First-principles data

| compound | symmetry | case | theory | remark | change in relaxed work of separation per He atom (bulk-to-surface segregation energy, negative if embrittling) [eV] | relaxed (W_sep − W_sep,pure)/W_sep,pure [%] | relaxed W_sep (total for the two surfaces) [J/m^2] |
|---|---|---|---|---|---|---|---|
| cubic Al | Fm-3m | (111) cleavage with He occupying interstitial sites on the fracture plane, He areal density 3.63 nm⁻², i.e. 1 per 4 in-plane primitive cells, uncharged cell, interlayer spacing 2.30 Å at the cut | RPBE on rescaled r²SCAN geometries | not checked against measurements; the guests by themselves already part the crystal | -3.38 | -125.0 | -0.379 |
| Si | Fd-3m | cleavage through a sheet of interstitial He in the (111) plane, 1.95 He per nm² or 1 per 4 primitive cells of the plane, neutral cell, cut between atomic planes 2.36 Å apart | HSE06 on r²SCAN geometries | not checked against measurements; may depend on the slab's thickness; less certain, as the guest may lift the face's reconstruction | -1.14 | -11.7 | 2.70 |